HSE06 on r2SCAN geometries run on InGaZnO4 in a low-density amorphous state at 5.24 g/cm³, In atom (bonded to 5 O; 3.09 Å from the defect) at interstitial H (charge -1; as a hydroxyl; nearest metals In at 2.5 Å, In at 2.7 Å, Zn at 2.8 Å, In at 2.8 Å and In at 3.1 Å) (remark: such values missed their lab check, which had only other elements; a learned potential made the glass; metals trap two of the electrons, and in HSE06 such forms are almost never as stable as charge +1; includes a lasting rearrangement of the glass) finished: quadrupole coupling C_Q of ¹¹⁵In = 227 MHz